Calculated properties

Compound  Case  Theory  Mass-weighted lattice relaxation ΔQ between the 0 and -1 charge states [amu^½ Å]  Maximum ionic displacement between the 0 and -1 charge states [Å]
m-hafnium oxide  La$_{Hf}$ center, spin-polarized, total moment 1 μB at charge state 0 and 0 μB at charge state -1  DD-r2SCAN  3.71  0.26